When Si on Ga's site in Ag2GaBSe4 (I-4) is calculated with r2SCAN with HSE06 band edges, the ZPL for capture of a valence-band hole (initial charge state -1) is 1.34 eV, the relaxation energy E_rel (hole capture, initial charge -1) is 0.52 eV, the peak photon energy emitted if hole capture by the -1 charge state is radiative is 0.81 eV and the PL FWHM (300 K, hole capture, initial charge -1) is 0.40 eV.